PBE gives SrNi2As2 in I4/mmm (on the lattice of SrCr2As2) a density of states within about 0.2 eV of the Fermi level of 0.883 states/eV per atom.